Simulation summary

formula  symmetry  case  method  remark  result
first transition state in the aqueous cleavage of the Si-O bond of SiF3-OSO2OH (a cluster model of SiO2 in sulfuric acid) by H3PO4  -  3 further explicit waters, etchant at 1 mol/L, associative path; at this point: Si-O forms  B3LYP-D4/C-PCM  -  silicon–oxygen separation along the bond to the leaving group 1.635 Å; magnitude of the imaginary wavenumber 156 cm-1; Si···O distance for the bond being formed 2.285 Å; entering group–reaction centre–leaving group angle 82 degrees
methylated amorphous SiO2 (a model of SiOCH), with 2.8 Si-CH3 and 1.4 OH per nm²  -  reaction O-H* + HfCl4 → O-HfCl3* + HCl at a full inhibitor layer of butylphosphonic acid (bound by BuPO3H2 + OH* → PC4H10O3* + H2O; 0.7 per nm²), 1.45 nm² cell, gas at 10 Pa  transition-state theory on r²SCAN+rVV10  not checked against measurements; one patch of a glass that a learned potential made; the slab may have a lower form; with estimated vibrations  lg(A/s⁻¹) for the forward reaction of the adsorbed reactant, T = 250 °C 13.1; common logarithm of the forward reaction rate coefficient (per second, from the adsorbed state) at 250 °C -4.8
gas-phase reaction Rh(Me-amd)(CO)2 → Rh(Me-amd)(CO) + CO  -  Me-amd: N,N'-dimethylacetamidinate  optB88-vdW//PBE0-D3(BJ)  not checked against measurements  298 K enthalpy of reaction 226.8 kJ/mol
non-crystalline InGaZnO4 formed by cooling at 3 kelvin per picosecond  -  Zn atom (neighbours O at 1.90, 1.94, 1.99 and 2.33 Å; H at 1.81 Å; nearest metal Zn at 2.78 Å; 1.81 Å from the defect) at interstitial H (charge 0; as H on metal; nearest metals Zn at 1.8 Å, Zn at 2.1 Å, In at 2.6 Å, Zn at 2.8 Å and In at 3.1 Å)  LAK on r²SCAN geometries  a learned potential made the glass; the structure isn't a minimum in HSE06; the isotropic part lacks core polarization; this form is never the stable one in HSE06  contact hyperfine coupling to the Zn-67 nucleus -38.9 MHz; smallest-magnitude principal component of the zinc-67 hyperfine interaction -18.1 MHz; intermediate-magnitude principal value of the ⁶⁷Zn hyperfine tensor -48.0 MHz; largest-magnitude ⁶⁷Zn A-tensor principal component -50.5 MHz
Si(100)-(2×1):F with one F per dimer atom  -  etch step (*Ge)(*Si)SiF2 + HF(g) → (*Ge)SiF3 + *SiH (HF breaking the Si-Si back bond; once the site has reacted with 1 F2; Ge in place of one of the site's Si neighbours), 1.18 nm² cell  transition-state theory on r²SCAN+rVV10  this method missed its lab check on barriers  log10 of the reaction rate per free site in s⁻¹ from the gas phase at 1 Torr and 25 °C -12.9; log10 of the reaction rate per free site in s⁻¹ from the gas phase at 1 Torr and 250 °C -6.2; log10 of the reaction rate per free site in s⁻¹ from the gas phase at 1 Torr and 600 °C -2.5; log10 of the rate constant in s⁻¹ for reaction from the adsorbed state at 25 °C -8.8; log10 of the rate constant in s⁻¹ for reaction from the adsorbed state at 250 °C 0.3; log10 of the rate constant in s⁻¹ for reaction from the adsorbed state at 600 °C 5.1
the gas-phase dissociation RuMeCl2⁺ → RuMeCl + Cl⁺  -  -  ωB97M-V//ωB97X-D3(BJ)  not checked against measurements; a ground state's spin is unsure  dissociation energy at 0 K 7.36 eV
baddeleyite (zirconia)  -  Co(Zr) defect, net spin 5 μB at charge 0 and 4 μB at charge -1  HISS  the host also self-traps holes; such values missed their lab check  vertical hole photoionization energy of the defect in charge state 0 2.94 eV
Cu (copper)  Fm-3m  in compression along [111], other stresses relaxed  RPBE  past the first instability in r2SCAN  compressive Cauchy stress at a compressive strain of 14% 23.5 GPa; compressive Cauchy stress at a compressive strain of 16% 24.1 GPa; compressive Cauchy stress at a compressive strain of 18% 23.6 GPa; compressive Cauchy stress at a compressive strain of 20% 22.1 GPa
amorphous In-Ga-Zn oxide (In:Ga:Zn = 1:3:2)  -  Ga atom (with a share of the trapped electrons; neighbours O at 1.92, 1.93 and 2.01 Å; nearest metal Zn at 2.44 Å; 1.61 Å from the defect) at an O vacancy (charge 0; the missing O was bonded to 1 Ga and 3 Zn; nearest metals Zn at 1.4 Å, Ga at 1.6 Å, Zn at 2.0 Å, Zn at 2.0 Å and Ga at 3.1 Å)  r2SCAN meta-GGA  not checked against measurements; a learned potential made the glass; with the core hole its sign may differ  initial-state Ga 1s core-level binding energy shift relative to the Ga average in the defect-free film 0.37 eV; initial-state contribution to the Ga 1s binding energy shift, referenced to the same atom with no defect present 0.15 eV
zinc-blende aluminum antimonide  -  Mo(i) defect  r²SCAN+rVV10 with HSE06 band edges  a lower state may be missing; such peaks were too low in GaN  peak photon energy emitted if electron capture by the +1 charge state is radiative 1.05 eV
a-Si3N4  -  reaction Si-N + H2 → Si-H + H-N of one molecule with one Si-N bond, at one 1.74 Å bond picked as typical, with the attacked Si bonded to 4 N, and the leaving N to 3 Si at angles of 109° and 130° to the bond  r²SCAN+rVV10  a learned potential made the glass; the attacked bond doesn't fully break  ZPE correction to the barrier measured from the separated reactants (free gas and empty glass) 0.13 eV; ZPE-corrected minus uncorrected reaction energy (both measured from the free gas and the empty glass) 0.30 eV
interstitial H2 molecule in amorphous In-Ga-Zn oxide (In:Ga:Zn = 1:3:6)  -  mean over sites beside voids  HISS + transition-state theory with r²SCAN prefactors  a learned potential made the glass; not checked against measurements  log10 k, k in s⁻¹, for the lowest-barrier conversion H2 → one H on metal + one hydroxyl, charge state 0, 100 °C 4.5; log10 k, k in s⁻¹, for the lowest-barrier conversion H2 → one H on metal + one hydroxyl, charge state 0, 250 °C 6.5; log10 k, k in s⁻¹, for the lowest-barrier conversion H2 → one H on metal + one hydroxyl, charge state 0, 400 °C 7.6
bare (101)-oriented anatase TiO2 substrate  -  ordered monolayer of the thiol C6H6S (R-SH → RS* + H*, R = phenyl, H* on a surface anion)  r²SCAN+rVV10 on rev-vdW-DF2 geometries  not checked against measurements; a small difference, which magnifies errors  incremental reaction energy per added molecule (3.45 → 5.17 nm⁻², negative if exothermic) -0.1 eV
gas-phase reaction BCl2(OEt) → BCl2(OH) + C2H4  -  -  transition-state theory on CCSD(T)//PBE0-D3(BJ)  not checked against measurements  log10 of the high-pressure-limit unimolecular rate constant k∞ in s⁻¹ at 200 °C -14.9; log10 of the high-pressure-limit unimolecular rate constant k∞ in s⁻¹ at 300 °C -9.9; log10 of the high-pressure-limit unimolecular rate constant k∞ in s⁻¹ at 400 °C -6.3
In-Ga-Zn oxide (amorphous, 4:1:1 metal atomic ratio)  -  O atom (bonded to 2 In, 1 Ga and 1 Zn at 2.00 to 2.24 Å), defect-free, quenched sample 2  r2SCAN meta-GGA  such values missed their lab check; a learned potential made the glass  ¹⁷O C_Q -1.91 MHz; quadrupolar asymmetry 0.37
amorphous In-Ga oxide (In:Ga = 2:1)  -  O atom (bonded to 4 In; 3.26 Å from the defect) (the lower in shift of 2 such) at interstitial H (charge +1; as a hydroxyl; nearest metals In at 2.4 Å, In at 2.6 Å, In at 2.7 Å, In at 2.7 Å and Ga at 2.9 Å)  r2SCAN meta-GGA  not checked against measurements; a learned potential made the glass; without the cell's charged background, about 0.2 eV higher per unit of positive charge; with the core hole its sign may differ  initial-state O 1s core-level binding energy shift relative to the O average in the defect-free film -0.12 eV; initial-state contribution to the O 1s binding energy shift, referenced to the same atom with no defect present 0.10 eV